Simulation summary

M-phase (P21/c) ZrO$_2$ (011) film with 8 layers of metal ions and vacuum on both sides, -1.5% in-plane biaxial strain, unpassivated
functional: HSE06 on r2SCAN+rVV10 geometries
remark: not checked against measurements; the k-mesh can miss a band edge
two-surface average ionization energy (IE): 7.79 eV
EA (average of both surfaces): 2.47 eV
calculated bandgap energy (counting any surface states): 5.32 eV

amorphous Ga-Zn-O with Ga:Zn = 5:1, O atom (bonded to 3 Ga; 3.16 Å from the defect) at interstitial H (charge -1; as H on metal; nearest metals Ga at 1.7 Å, Ga at 2.0 Å, Ga at 2.5 Å, Zn at 2.9 Å and Ga at 3.1 Å)
functional: LAK on r2SCAN geometries
remark: such values missed their lab check; a learned potential made the glass; usually not the lowest form at this charge
nuclear quadrupole coupling constant C_Q of ¹⁷O: 4.39 MHz

gaseous AlEt2
functional: ωB97M-V//PBE0-D3(BJ)
multiplicity of the most stable spin state: 2

amorphous Ta$_2$O$_5$ with 4.7 OH/nm², reaction O-H* + Ru(EtCp)(NC4H4) → O-Ru(EtCp)* + pyrrole (Ru(EtCp)(NC4H4) = (ethylcyclopentadienyl)(pyrrolyl)ruthenium), 1.27 nm² supercell, gas pressure 10 Pa
functional: transition-state theory on r2SCAN+rVV10
remark: this method missed its lab check on sticking probabilities; a lower path may exist; one patch of a glass that a learned potential made; the slab has a lower form
log10 of net reaction events per site per second at 150 °C, disregarding competing reactions: -4.1
log10 of net reaction events per site per second at 250 °C, disregarding competing reactions: 0.1
log10 of net reaction events per site per second at 350 °C, disregarding competing reactions: 2.5
log10 of net reaction events per site per second at 450 °C, disregarding competing reactions: 2.5

reaction [Ce(NO$_3$)(H$_2$O)$_8$]²⁺ ⇌ [Ce(NO$_3$)(OH)(H$_2$O)$_6$]⁺ + H$_2$O + H⁺ in aqueous solution, ligand, in any protonation state: nitrate
functional: ωB97M-V/SMD//B3LYP-D4 with no outer waters and a literature proton hydration energy
remark: this method missed its lab check; the method's mean absolute error on like measurements is 4.1 log units
pKa value at 25 °C: 4.0
standard Gibbs free energy of reaction at 25 °C: 22.7 kJ/mol

baddeleyite-type hafnium oxide, La$_{\mathrm{Hf}}$, total magnetization (μB): 2 for q = +1, 1 for q = 0
functional: DD-r2SCAN
remark: the same atoms are lower as another defect; such values missed their lab check
vertical luminescence energy for conduction-band electron capture, initial defect charge +1: 4.33 eV

bare bixbyite In2O3(111), reaction In* + CH3COOH(g) → In(CH3COO)* + H* (on O) at a top In atom (originally bonded to 5 O), 1.78 nm² cell
functional: HSE06-D3(BJ)//r2SCAN+rVV10
remark: not checked against measurements; a state may be metastable
reaction energy ΔE for taking up the ligand: -2.17 eV

amorphous InGaZnO$_4$ quenched at 270 K/ps, Zn atom (bonded to 4 O; 3.18 Å from the defect) at interstitial H (charge -1; as H on metal; nearest metals Zn at 1.6 Å, Zn at 1.8 Å, In at 2.7 Å, Zn at 3.2 Å and Zn at 3.6 Å)
functional: r²SCAN
remark: not checked against measurements; a learned potential made the glass; the structure isn't a minimum in HSE06; usually not the lowest form at this charge; without the cell's charged background, about 0.2 eV higher per unit of positive charge; with the core hole its sign may differ
ΔE$_B$(Zn 1s, initial state) with respect to the pristine-film Zn average: 0.25 eV
Zn 1s binding energy shift without final-state effects, relative to the same atom in the absence of the defect: -0.02 eV

an extra H atom in amorphous Ta2N, in one cell, at the highest saddle of the easiest endless path, with nearby atoms Ta 1.80, Ta 1.89, Ta 1.94 Å away, without zero-point energy
functional: r²SCAN
remark: not checked against measurements; for H in metallic glasses such barriers are mostly above the measured ones; a learned potential made the glass
per-atom activation energy of the permeation coefficient with H$_2$ gas as the reference state: 0.16 eV
activation energy for diffusion: 0.82 eV

gas-phase DEA reaction AlH(NH$_3$) + e⁻ → Al(NH$_3$) + H⁻
functional: PBE0-D3(BJ)//ωB97X-D3(BJ)
remark: not checked against measurements; a structure keeps a stray imaginary mode
thermochemical onset at 0 K: 2.31 eV

GaN (gallium nitride), Rh$_{\mathrm{Ga}}$, total magnetization (μB): 2 for q = 0, 3 for q = -1
functional: r²SCAN
remark: from an extrapolated curve; such barriers missed their lab check, and real ones can be far lower
classical barrier to hole trapping by the defect in charge state -1, from configuration-coordinate curves: 0.56 eV

amorphous TiO$_2$ with 4.1 OH/nm², reaction O-H* + MoCl5 → O-MoCl4* + HCl at a full inhibitor layer of butylphosphonic acid (bound by BuPO3H2 + OH* → PC4H10O3* + H2O; 3.4 per nm²), 1.46 nm² supercell, gas pressure 10 Pa
functional: transition-state theory on rev-vdW-DF2//r2SCAN+rVV10
remark: not checked against measurements; from a constrained structure, not a true saddle; one patch of a glass that a learned potential made; with estimated vibrations
log10(k/s⁻¹) from the adsorbed state at 400 °C: -9.9

the aqueous cleavage of the Ge-Ge bond of GeH3-GeH3 (a cluster model of germanium) by HF, 3 further explicit waters, etchant at 1 mol/L, direct path with no adduct
functional: DLPNO-CCSD(T)/CBS//B3LYP-D4 plus ωB97M-V/SMD solvation
remark: this method missed its lab check; a structure keeps a stray imaginary mode
ΔG(separated reactants → product complex) at 25 °C: 37.2 kJ/mol

MgO (space group Fm-3m), Ge on Mg's site, in its lowest form at each charge
functional: HSE06
remark: not checked against measurements
hydrostatic strain-induced shift in formation energy for charge state q = 0 at ΔV/V = -1.5%: 152 meV
hydrostatic strain-induced shift in formation energy for charge state q = 0 at ΔV/V = +1.5%: -146 meV
change in defect formation energy at -2% biaxial strain in the (001) plane for charge state 0: 292 meV
change in defect formation energy at +2% biaxial strain in the (001) plane for charge state 0: -249 meV
formation energy relative to the unstrained crystal at -1% strain under [110] uniaxial stress, defect charge 0: 64 meV
formation energy relative to the unstrained crystal at +1% strain under [110] uniaxial stress, defect charge 0: -64 meV

TS of the ligand exchange TiBr$_4$(g) + Al(CH$_3$)$_3$(g) → Ti(CH$_3$)Br$_3$(g) + Al(CH$_3$)$_2$Br(g), reaction step 1 of 2 on the singlet potential energy surface
functional: ωB97X-D3(BJ)
length of the Ti–Br bond that is cleaved in the reaction: 2.37 Å
MBO of the Ti–Br bond that breaks in the reaction: 1.00
length of the Al–C bond that is cleaved in the reaction: 1.98 Å
MBO of the Al–C bond that breaks in the reaction: 0.96
Ti-C bond distance (bond that forms during the reaction): 3.11 Å
Mayer bond order for the titanium–carbon bond established in the course of the reaction: 0.12

W (tungsten) (space group Im$\bar{3}$m, No. 229), He interstitial at the 1/2⟨111⟩ edge dislocation, slip vector 1/2⟨111⟩ on (110), line sense along ⟨112⟩, one defect per 7.7 Å of dislocation length
functional: PBEsol
shortest bond length of He at the dislocation core: 1.74 Å
Loewdin partial charge of the helium atom at the dislocation core: 0.19 e
separation between the most favourable binding site and the centre of the dislocation core: 1.5 Å
Voronoi excess volume of its most favourable core site before segregation: 7.4 %